Relaxed structures from a DFT study of Si on Hf's site near the interface of monoclinic HfO2(001) on amorphous SiO2

They can include metastable forms and reference structures, such as a clean host or a free molecule. Learned potentials proposed many of the starting structures, and made any amorphous part.

A periodic cell (Hf49O178Si40, charge -2), relaxed in r2SCAN:
267
Lattice="11.4649 0 0 0.1224 11.5557 0 0 0 26.6217" pbc="T T T"
O 10.536 1.862 0.097
O 0.629 4.041 0.122
O 2.943 8.737 0.134
O 3.529 11.35 0.109
O 1.12 6.691 0.153
O 7.954 9.041 0.173
O 7.346 6.466 0.261
O 2.828 2.3 0.533
O 5.723 4.52 0.464
O 9.684 5.22 0.458
O 0.59 9.243 0.542
O 7.419 0.219 0.678
Hf 5.662 11.247 0.69
Si 4.682 5.923 0.829
Hf 9.985 9.001 0.948
Hf 7.686 4.725 1.183
Hf 0.792 2.228 1.266
Hf 9.086 0.84 1.388
Hf 4.663 3.059 1.509
Hf 0.197 5.621 1.574
Hf 6.839 7.778 1.597
Hf 2.425 10.031 1.573
O 8.213 2.731 1.718
O 1.212 0.318 1.79
O 3.669 4.904 1.794
O 5.75 9.527 1.757
O 10.593 7.334 2.004
O 5.483 1.403 2.438
O 10.086 10.691 2.403
O 0.941 3.756 2.584
O 10.797 1.766 2.74
O 7.798 6.038 2.702
O 8.552 8.613 2.715
O 3.938 10.981 2.744
O 6.239 4.004 2.847
O 3.206 8.485 2.752
O 1.582 6.25 2.952
O 8.173 0.593 3.3
O 3.488 2.811 3.253
O 10.362 5.122 3.274
O 1.146 9.729 3.277
O 5.942 7.534 3.523
Hf 7.168 2.32 3.648
Hf 0.324 11.538 3.63
Hf 2.617 4.661 3.705
Hf 9.504 6.958 3.726
Hf 4.841 9.265 3.695
Hf 3.994 0.999 4.047
Hf 10.875 3.372 4.149
Hf 1.79 7.946 4.14
Hf 8.665 10.285 4.051
Hf 6.325 5.652 4.237
O 1.938 0.751 4.433
O 6.656 10.083 4.402
O 8.864 3.071 4.51
O 4.321 5.364 4.538
O 11.219 7.579 4.594
O 5.881 1.321 5.061
O 1.326 3.64 5.133
O 10.54 10.543 5.058
O 8.25 5.927 5.229
O 3.692 8.206 5.238
O 11.15 1.465 5.349
O 4.371 10.698 5.342
O 6.616 3.775 5.423
O 8.936 8.399 5.39
O 2.072 6.077 5.473
O 3.603 2.027 5.936
O 1.378 8.991 5.944
O 8.286 11.284 5.929
O 10.517 4.364 6.004
O 5.969 6.57 6.119
Hf 1.597 1.726 6.271
Hf 10.858 8.626 6.329
Hf 6.293 10.959 6.256
Hf 8.5 4.058 6.359
Hf 3.935 6.354 6.403
Hf 9.909 0.405 6.689
Hf 5.328 2.73 6.717
Hf 3.132 9.642 6.745
Hf 0.79 5.056 6.795
Hf 7.722 7.339 6.803
O 8.976 2.222 7.141
O 6.706 9.114 7.096
O 2.156 11.443 7.067
O 4.373 4.511 7.172
O 11.32 6.854 7.256
O 6.227 1.037 7.673
O 1.666 3.348 7.741
O 10.892 10.281 7.661
O 8.597 5.643 7.837
O 4.014 7.952 7.822
O 4.79 10.52 7.943
O 0.109 1.29 7.963
O 7.033 3.624 8.022
O 9.36 8.196 8.048
O 2.459 5.916 8.078
O 8.838 0.078 8.532
O 2.014 9.292 8.528
O 4.295 2.416 8.571
O 11.17 4.707 8.665
O 6.687 7.037 8.73
Hf 7.926 1.865 8.9
Hf 5.683 8.806 8.938
Hf 1.103 11.109 8.87
Hf 3.336 4.194 8.978
Hf 10.249 6.516 9.072
Hf 4.725 0.583 9.284
Hf 9.399 9.834 9.349
Hf 0.179 2.884 9.374
Hf 7.122 5.199 9.447
Hf 2.513 7.555 9.459
O 2.725 0.233 9.694
O 7.409 9.545 9.728
O 9.65 2.436 9.89
O 5.109 4.887 9.879
O 0.545 7.109 9.941
O 11.273 10.118 10.222
O 6.606 0.828 10.268
O 2.038 3.156 10.329
O 4.441 7.725 10.427
O 8.975 5.396 10.466
O 5.151 10.221 10.526
O 0.475 0.983 10.559
O 7.349 3.288 10.556
O 2.837 5.586 10.656
O 9.7 7.924 10.736
O 4.336 1.598 11.098
O 2.124 8.855 11.127
O 8.979 10.958 11.149
O 11.269 3.855 11.287
Hf 2.333 1.19 11.532
O 6.721 6.106 11.55
Hf 9.233 3.624 11.605
Hf 4.72 5.919 11.631
Hf 7.075 10.45 11.6
Hf 0.13 8.266 11.706
Hf 6.148 2.187 11.797
Hf 10.76 11.534 11.831
Hf 3.866 9.461 11.911
Hf 1.577 4.57 12.03
Hf 8.432 7.013 12.351
O 7.55 8.747 12.369
O 3.049 11.142 12.4
O 5.017 3.831 12.506
O 1.473 6.897 12.587
O 11.012 9.843 12.735
O 9.649 1.642 12.829
O 7.215 0.66 12.899
O 2.546 2.869 12.866
O 4.021 7.727 13.038
O 7.615 3.069 13.07
O 9.385 4.91 13.135
O 5.483 10.482 13.105
O 0.692 0.646 13.165
O 10.494 7.068 13.161
O 3.303 5.395 13.278
O 4.777 1.567 13.643
Si 4.007 3.071 13.55
Si 2.729 6.884 13.596
Si 8.252 1.7 13.662
O 0.517 4.786 13.673
Si 10.628 5.593 13.934
Si 5.036 0.015 14.254
O 8.055 6.913 14.343
O 1.607 9.8 14.274
Si 0.829 11.262 14.466
O 3.893 3.516 15.058
O 2.316 7.379 15.09
O 3.947 10.967 15.107
O 10.8 10.999 15.101
O 8.19 1.677 15.293
O 6.135 0.225 15.414
O 10.479 5.463 15.544
Si 1.604 8.766 15.535
O 8.95 9.084 15.576
O 1.539 0.397 15.704
Si 8.178 7.644 15.75
O 11.514 8.583 15.912
Si 10.354 9.727 16.015
Si 6.881 1.373 16.251
Si 2.899 11.09 16.31
O 6.715 7.891 16.375
O 5.975 2.721 16.469
Si 4.581 3.572 16.499
O 2.402 9.58 16.705
O 4.743 5.15 16.803
O 8.917 6.825 16.974
Si 10.209 5.865 17.075
O 3.482 2.953 17.501
O 10.269 10.232 17.535
O 3.415 0.295 17.573
O 4.506 7.726 17.588
O 7.217 0.762 17.713
O 11.458 6.685 17.698
Si 6.022 8.318 17.754
Si 4.094 6.179 17.884
O 6.274 9.903 17.893
O 2.499 6.045 17.982
O 10.036 4.605 18.126
Si 3.06 1.667 18.368
O 1.486 1.663 18.7
Si 7.03 11.067 18.729
Si 1.143 6.39 18.783
O 6.558 7.66 19.148
Si 10.074 10.524 19.097
O 4.756 5.728 19.283
O 8.468 10.632 19.364
O 10.732 0.333 19.459
Si 10.696 4.337 19.616
O 3.975 1.734 19.677
O 0.648 5.131 19.673
O 1.362 7.681 19.71
Si 0.375 1.431 19.863
O 5.975 11.414 19.901
O 11.002 2.801 19.979
Si 6.015 6.41 20.028
O 10.767 9.347 19.975
O 7.219 5.35 20.158
O 1.835 10.118 20.481
Si 0.754 8.898 20.567
Si 4.828 0.823 20.696
O 9.71 4.875 20.772
O 1.18 0.985 21.217
Si 8.241 5.068 21.391
O 5.814 1.804 21.492
O 5.426 6.829 21.482
O 3.693 0.017 21.559
Si 2.215 11.232 21.619
O 7.716 3.686 22.11
O 5.167 4.245 22.101
O 0.603 8.472 22.118
O 8.202 6.39 22.335
Si 6.239 3.058 22.406
Si 5.076 5.774 22.666
O 1.78 10.597 23.056
O 3.668 6.028 23.372
Si 0.823 9.31 23.499
O 6.16 5.899 23.845
Si 7.58 6.65 23.844
O 6.167 2.427 23.904
O 10.854 9.832 23.998
O 10.225 0.743 24.315
O 7.338 8.176 24.286
O 11.398 3.035 24.44
O 8.353 10.488 24.49
O 3.638 1.453 24.645
O 1.949 4.674 24.561
O 1.423 8.379 24.654
Si 3.431 5.215 24.773
O 11.006 5.593 24.82
O 8.537 5.776 24.768
Si 9.885 10.816 24.824
O 4.358 3.904 24.867
Si 4.939 2.42 24.955
Si 11.173 1.656 25.215
Si 0.512 4.384 25.153
Si 7.372 9.464 25.308
O 5.976 10.209 25.619
O 1.194 1.061 25.666
Si 9.775 6.165 25.719
Si 2.812 1.098 26.002
O 10.016 7.716 25.992
O 3.797 6.098 26.053
Si 1.519 8.173 26.284
O 5.361 1.908 26.44
O 10.034 10.82 26.435

A periodic cell (Hf49O178Si40, charge -2), relaxed in r2SCAN:
267
Lattice="11.4649 0 0 0.1224 11.5557 0 0 0 26.6217" pbc="T T T"
O 10.502 1.859 0.109
O 0.594 4.042 0.106
O 1.082 6.675 0.133
O 3.449 11.288 0.064
O 2.941 8.621 0.188
O 7.957 9.007 0.176
O 6.058 4.04 0.312
O 7.096 6.433 0.327
O 2.808 2.28 0.513
O 9.682 5.275 0.472
O 0.602 9.255 0.528
O 7.411 0.213 0.688
Hf 5.641 11.269 0.677
Si 4.251 6.334 0.876
Hf 9.99 9.016 0.956
Hf 7.671 4.691 1.175
Hf 0.787 2.222 1.251
Hf 9.073 0.844 1.411
Hf 4.72 3.101 1.398
Hf 0.174 5.612 1.581
Hf 6.859 7.812 1.635
Hf 2.416 10.032 1.567
O 3.675 4.974 1.692
O 1.198 0.311 1.786
O 8.271 2.725 1.802
O 5.744 9.545 1.771
O 10.604 7.353 2.013
O 5.493 1.455 2.399
O 10.086 10.699 2.409
O 0.94 3.761 2.568
O 7.812 6.084 2.721
O 8.555 8.634 2.71
O 3.937 11.014 2.718
O 10.809 1.764 2.751
O 6.242 4.062 2.83
O 3.203 8.501 2.759
O 1.599 6.257 2.93
O 3.52 2.871 3.226
O 8.156 0.593 3.32
O 10.368 5.13 3.281
O 1.147 9.735 3.275
O 5.884 7.524 3.49
Hf 7.171 2.349 3.632
Hf 0.331 11.549 3.633
Hf 2.614 4.657 3.71
Hf 9.498 6.962 3.726
Hf 4.836 9.298 3.69
Hf 3.996 1.054 4.009
Hf 10.874 3.371 4.149
Hf 1.786 7.948 4.146
Hf 8.667 10.298 4.064
Hf 6.337 5.665 4.232
O 1.945 0.783 4.414
O 6.66 10.063 4.414
O 8.869 3.074 4.527
O 4.318 5.383 4.521
O 11.225 7.58 4.6
O 5.875 1.33 5.042
O 1.329 3.655 5.122
O 10.542 10.553 5.062
O 8.257 5.934 5.242
O 3.689 8.219 5.237
O 4.366 10.717 5.327
O 11.158 1.473 5.354
O 6.617 3.786 5.412
O 8.938 8.405 5.387
O 2.07 6.088 5.469
O 3.604 2.053 5.914
O 1.377 9.004 5.943
O 8.284 11.292 5.935
O 10.522 4.368 6.008
O 5.97 6.591 6.111
Hf 6.285 10.97 6.248
Hf 1.605 1.736 6.267
Hf 10.859 8.632 6.329
Hf 8.502 4.066 6.361
Hf 3.939 6.366 6.393
Hf 9.91 0.414 6.692
Hf 5.33 2.74 6.705
Hf 3.135 9.653 6.738
Hf 0.79 5.068 6.795
Hf 7.724 7.349 6.808
O 8.982 2.23 7.147
O 6.71 9.127 7.099
O 2.157 11.455 7.058
O 4.378 4.523 7.165
O 11.323 6.863 7.26
O 6.227 1.049 7.665
O 1.666 3.357 7.733
O 10.893 10.289 7.662
O 8.6 5.651 7.844
O 4.017 7.962 7.818
O 4.79 10.531 7.934
O 0.112 1.297 7.965
O 7.033 3.633 8.017
O 9.362 8.204 8.048
O 2.462 5.924 8.074
O 8.839 0.086 8.533
O 2.018 9.302 8.524
O 4.291 2.422 8.557
O 11.174 4.715 8.667
O 6.686 7.043 8.728
Hf 7.927 1.873 8.898
Hf 5.683 8.815 8.933
Hf 1.104 11.116 8.867
Hf 3.338 4.203 8.971
Hf 10.251 6.523 9.074
Hf 4.726 0.594 9.277
Hf 9.401 9.842 9.349
Hf 0.18 2.89 9.371
Hf 7.124 5.207 9.447
Hf 2.515 7.563 9.454
O 2.727 0.241 9.688
O 7.412 9.547 9.729
O 9.651 2.442 9.891
O 5.111 4.892 9.876
O 0.548 7.117 9.94
O 11.276 10.125 10.221
O 6.607 0.834 10.262
O 2.04 3.163 10.322
O 4.442 7.731 10.424
O 8.977 5.402 10.471
O 5.152 10.228 10.52
O 0.478 0.989 10.558
O 7.35 3.294 10.554
O 2.839 5.592 10.652
O 9.703 7.928 10.738
O 4.337 1.609 11.09
O 2.124 8.861 11.124
O 8.98 10.963 11.148
O 11.271 3.86 11.287
Hf 2.336 1.196 11.527
O 6.722 6.112 11.549
Hf 9.235 3.629 11.605
Hf 4.721 5.924 11.627
Hf 7.077 10.451 11.598
Hf 0.133 8.27 11.706
Hf 6.15 2.191 11.793
Hf 10.762 11.539 11.83
Hf 3.867 9.466 11.906
Hf 1.579 4.577 12.026
Hf 8.437 7.017 12.351
O 7.555 8.751 12.371
O 3.05 11.148 12.393
O 5.02 3.835 12.504
O 1.477 6.899 12.582
O 11.013 9.847 12.733
O 9.65 1.645 12.828
O 7.215 0.663 12.895
O 2.547 2.874 12.86
O 4.02 7.734 13.037
O 7.616 3.071 13.068
O 9.39 4.91 13.138
O 5.483 10.483 13.099
O 0.693 0.648 13.165
O 10.499 7.069 13.163
O 3.308 5.4 13.275
Si 4.009 3.074 13.545
O 4.778 1.569 13.636
Si 2.731 6.887 13.593
Si 8.253 1.702 13.659
O 0.524 4.791 13.674
Si 10.632 5.593 13.937
Si 5.035 0.017 14.247
O 8.069 6.915 14.345
O 1.605 9.799 14.272
Si 0.826 11.262 14.465
O 3.893 3.513 15.054
O 2.313 7.378 15.088
O 3.944 10.971 15.098
O 10.796 11 15.099
O 8.191 1.674 15.289
O 6.133 0.223 15.409
O 10.48 5.454 15.548
Si 1.602 8.765 15.533
O 8.944 9.091 15.586
O 1.535 0.394 15.705
Si 8.187 7.642 15.754
O 11.511 8.586 15.913
Si 10.352 9.731 16.018
Si 6.882 1.367 16.247
Si 2.899 11.088 16.305
O 6.719 7.861 16.379
O 5.976 2.715 16.467
Si 4.583 3.567 16.495
O 2.406 9.577 16.701
O 4.747 5.145 16.797
O 8.938 6.835 16.978
Si 10.222 5.866 17.079
O 3.485 2.949 17.499
O 10.278 10.241 17.537
O 3.42 0.291 17.567
O 4.516 7.715 17.605
O 7.219 0.753 17.707
O 11.485 6.677 17.69
Si 6.036 8.299 17.759
Si 4.109 6.164 17.892
O 6.298 9.882 17.882
O 2.516 6.028 18.007
O 10.038 4.619 18.146
Si 3.066 1.662 18.364
O 1.492 1.657 18.698
Si 7.037 11.054 18.721
Si 1.155 6.389 18.792
Si 10.081 10.527 19.1
O 6.574 7.645 19.155
O 4.788 5.7 19.279
O 8.474 10.633 19.366
O 10.737 0.335 19.469
Si 10.7 4.343 19.633
O 3.982 1.725 19.672
O 0.647 5.145 19.694
O 1.373 7.689 19.707
Si 0.383 1.433 19.865
O 5.966 11.385 19.882
O 11.014 2.804 19.978
Si 6.034 6.393 20.034
O 10.774 9.347 19.975
O 7.242 5.341 20.188
O 1.84 10.125 20.482
Si 0.762 8.902 20.566
Si 4.837 0.806 20.682
O 9.719 4.859 20.805
O 1.191 0.992 21.219
Si 8.251 5.044 21.428
O 5.847 1.777 21.461
O 5.427 6.806 21.484
O 3.702 0.013 21.558
Si 2.223 11.238 21.62
O 7.718 3.658 22.134
O 5.168 4.209 22.078
O 0.614 8.475 22.117
Si 6.236 3.025 22.397
O 8.208 6.347 22.396
Si 5.066 5.734 22.649
O 1.784 10.603 23.056
O 3.637 5.948 23.325
Si 0.827 9.319 23.495
O 6.125 5.86 23.848
O 6.105 2.387 23.886
Si 7.538 6.623 23.882
O 10.855 9.835 23.992
O 10.176 0.733 24.32
O 7.282 8.154 24.296
O 11.323 3.024 24.438
O 1.895 4.63 24.517
O 8.342 10.445 24.492
O 3.537 1.439 24.58
Si 3.379 5.158 24.73
O 1.436 8.395 24.655
O 10.968 5.588 24.786
Si 9.868 10.797 24.824
Si 4.87 2.357 24.922
O 4.304 3.859 24.926
O 8.475 5.803 24.87
Si 0.462 4.368 25.135
Si 11.123 1.646 25.222
Si 7.354 9.437 25.318
O 5.965 10.187 25.637
O 1.144 1.062 25.672
Si 9.782 6.188 25.721
Si 2.776 1.073 25.98
O 3.705 6.116 25.968
O 10.03 7.739 25.983
Si 1.496 8.156 26.279
O 5.228 1.715 26.372
O 10.027 10.806 26.432

A periodic cell (Hf49O178Si40, charge -1, net moment 1 μB), relaxed in r2SCAN:
267
Lattice="11.4649 0 0 0.1224 11.5557 0 0 0 26.6217" pbc="T T T"
O 10.52 1.851 0.065
O 0.54 4.054 0.11
O 1.08 6.675 0.103
O 3.502 11.303 0.114
O 2.949 8.684 0.158
O 7.958 8.946 0.167
O 5.708 4.337 0.367
O 6.36 6.569 0.416
O 2.767 2.253 0.466
O 0.604 9.245 0.507
O 9.589 5.296 0.58
O 7.426 0.231 0.65
Si 4.778 5.817 0.677
Hf 5.659 11.299 0.663
Hf 10.045 9.02 0.95
Hf 7.606 4.653 1.172
Hf 0.76 2.228 1.251
Hf 9.094 0.84 1.37
Hf 4.568 2.981 1.448
Hf 0.208 5.633 1.587
Hf 2.421 10.015 1.573
O 8.196 2.788 1.66
O 3.689 4.838 1.705
Hf 6.886 7.962 1.716
O 1.199 0.323 1.783
O 5.766 9.608 1.81
O 10.631 7.364 2.01
O 5.478 1.405 2.416
O 10.082 10.717 2.382
O 0.943 3.756 2.563
O 7.816 6.105 2.584
O 10.778 1.776 2.723
O 8.599 8.654 2.722
O 6.275 4.051 2.805
O 3.216 8.502 2.767
O 3.902 10.993 2.769
O 1.612 6.255 2.924
O 3.468 2.796 3.229
O 8.164 0.63 3.274
O 10.389 5.144 3.287
O 1.127 9.725 3.26
O 5.922 7.574 3.502
Hf 0.336 11.55 3.627
Hf 7.145 2.344 3.659
Hf 2.637 4.662 3.676
Hf 9.528 6.961 3.73
Hf 4.806 9.319 3.742
Hf 3.983 1.009 4.062
Hf 1.795 7.949 4.148
Hf 8.67 10.335 4.068
Hf 10.884 3.379 4.15
Hf 6.331 5.678 4.203
O 1.937 0.753 4.438
O 6.663 10.085 4.412
O 8.86 3.086 4.479
O 4.335 5.374 4.504
O 11.232 7.579 4.596
O 5.884 1.342 5.045
O 10.541 10.569 5.048
O 1.34 3.66 5.114
O 8.246 5.939 5.175
O 3.697 8.231 5.246
O 11.155 1.488 5.34
O 6.611 3.793 5.39
O 8.949 8.41 5.384
O 4.378 10.726 5.358
O 2.089 6.095 5.457
O 3.604 2.045 5.927
O 1.38 9.009 5.935
O 8.289 11.317 5.918
O 10.52 4.37 5.992
O 5.975 6.59 6.083
Hf 1.598 1.741 6.28
Hf 8.501 4.068 6.345
Hf 10.863 8.634 6.338
Hf 6.302 10.966 6.276
Hf 3.944 6.364 6.4
Hf 9.92 0.425 6.695
Hf 5.331 2.748 6.717
Hf 0.798 5.07 6.789
Hf 7.726 7.352 6.794
Hf 3.127 9.653 6.767
O 8.975 2.236 7.125
O 6.722 9.128 7.097
O 2.163 11.459 7.069
O 4.384 4.528 7.162
O 11.33 6.865 7.248
O 6.226 1.048 7.662
O 1.67 3.358 7.729
O 10.897 10.292 7.652
O 8.599 5.653 7.801
O 4.019 7.955 7.82
O 4.799 10.522 7.946
O 0.11 1.301 7.956
O 7.033 3.633 8.002
O 9.367 8.203 8.044
O 2.463 5.92 8.068
O 8.838 0.086 8.52
O 2.016 9.3 8.529
O 4.3 2.428 8.56
O 11.178 4.717 8.648
O 6.69 7.041 8.708
Hf 7.928 1.876 8.897
Hf 5.687 8.81 8.948
Hf 1.104 11.121 8.878
Hf 3.341 4.207 8.982
Hf 10.254 6.522 9.073
Hf 4.725 0.594 9.287
Hf 0.183 2.899 9.374
Hf 7.125 5.208 9.439
Hf 9.402 9.843 9.352
Hf 2.518 7.557 9.468
O 2.727 0.242 9.691
O 7.415 9.542 9.731
O 9.654 2.446 9.874
O 5.116 4.896 9.874
O 0.549 7.111 9.937
O 11.277 10.126 10.215
O 6.611 0.837 10.257
O 2.044 3.169 10.321
O 8.982 5.391 10.434
O 4.452 7.733 10.424
O 7.35 3.294 10.543
O 5.157 10.228 10.526
O 0.479 0.993 10.555
O 2.847 5.597 10.653
O 9.708 7.921 10.742
O 4.339 1.608 11.091
O 2.13 8.851 11.128
O 8.986 10.964 11.142
O 11.274 3.865 11.277
Hf 2.336 1.2 11.537
O 6.734 6.114 11.544
Hf 9.236 3.63 11.597
Hf 4.731 5.921 11.637
Hf 7.082 10.455 11.605
Hf 0.135 8.259 11.716
Hf 6.153 2.192 11.795
Hf 10.768 11.536 11.834
Hf 3.874 9.465 11.915
Hf 1.58 4.582 12.037
Hf 8.439 7.024 12.371
O 7.558 8.757 12.38
O 3.054 11.146 12.388
O 5.026 3.84 12.5
O 1.483 6.885 12.582
O 11.016 9.841 12.728
O 9.658 1.651 12.813
O 7.226 0.665 12.889
O 2.556 2.879 12.863
O 4.026 7.725 13.035
O 7.625 3.073 13.059
O 9.384 4.924 13.117
O 5.488 10.491 13.099
O 0.707 0.65 13.16
O 10.507 7.069 13.179
O 3.311 5.394 13.28
O 4.789 1.576 13.634
Si 4.017 3.083 13.551
Si 2.735 6.883 13.6
Si 8.265 1.704 13.654
O 0.513 4.782 13.674
Si 10.622 5.585 13.946
Si 5.048 0.025 14.252
O 1.613 9.805 14.273
O 8.092 6.925 14.364
Si 0.845 11.273 14.469
O 3.909 3.522 15.059
O 2.312 7.382 15.088
O 3.957 10.98 15.1
O 10.81 11.017 15.088
O 8.212 1.676 15.281
O 6.153 0.228 15.405
Si 1.608 8.773 15.538
O 10.453 5.411 15.553
O 8.953 9.12 15.576
O 1.553 0.401 15.709
Si 8.226 7.661 15.77
O 11.517 8.605 15.925
Si 10.361 9.756 16.015
Si 6.904 1.372 16.243
Si 2.916 11.092 16.312
O 6.762 7.849 16.412
O 6.001 2.72 16.456
Si 4.609 3.57 16.497
O 2.424 9.579 16.701
O 4.787 5.144 16.805
O 9.02 6.888 16.99
Si 10.263 5.864 17.087
O 3.516 2.95 17.504
O 10.283 10.275 17.529
O 3.436 0.293 17.576
O 0.128 6.614 17.63
O 4.564 7.709 17.646
O 7.24 0.766 17.706
Si 6.077 8.313 17.781
Si 4.187 6.151 17.93
O 6.32 9.9 17.872
O 2.603 5.994 18.093
O 10.039 4.666 18.203
Si 3.086 1.667 18.37
O 1.512 1.667 18.703
Si 7.056 11.069 18.719
Si 1.207 6.372 18.797
Si 10.092 10.544 19.096
O 6.635 7.694 19.189
O 4.928 5.683 19.287
O 8.488 10.649 19.372
O 10.755 0.344 19.476
O 3.996 1.729 19.684
Si 10.725 4.359 19.674
O 0.672 5.158 19.723
O 1.378 7.698 19.686
Si 0.402 1.441 19.867
O 5.982 11.392 19.88
O 11.034 2.812 19.985
O 10.779 9.351 19.96
Si 6.121 6.436 20.068
O 7.359 5.442 20.298
Si 0.766 8.905 20.549
O 1.844 10.126 20.475
Si 4.845 0.797 20.685
O 9.787 4.845 20.899
O 1.208 0.995 21.223
O 5.848 1.754 21.496
Si 8.325 5.028 21.53
O 5.469 6.833 21.508
Si 2.232 11.233 21.613
O 3.835 11.554 21.557
O 5.182 4.212 22.031
O 0.611 8.475 22.102
O 7.733 3.628 22.155
Si 6.237 3.025 22.391
Si 5.054 5.726 22.617
O 8.322 6.236 22.627
O 1.791 10.597 23.051
O 3.619 5.951 23.276
Si 0.839 9.308 23.481
O 6.093 2.439 23.905
O 6.081 5.8 23.857
Si 7.475 6.572 23.99
O 10.872 9.822 24.006
O 10.165 0.728 24.297
O 7.225 8.124 24.314
O 11.462 2.98 24.419
O 8.347 10.4 24.483
O 3.577 1.34 24.598
O 1.803 4.878 24.564
O 1.448 8.375 24.636
Si 3.354 5.204 24.704
O 4.138 3.8 24.827
O 10.739 5.446 24.796
Si 9.868 10.786 24.805
Si 4.834 2.361 24.905
Si 0.418 4.382 25.139
Si 11.159 1.608 25.183
O 8.22 5.829 25.212
Si 7.344 9.414 25.313
O 1.143 0.943 25.631
O 5.978 10.192 25.652
Si 9.698 6.158 25.803
O 3.868 6.074 25.948
Si 2.753 1.01 25.962
O 10.018 7.703 25.992
Si 1.532 8.152 26.26
O 5.277 1.821 26.386
O 10.012 10.81 26.421
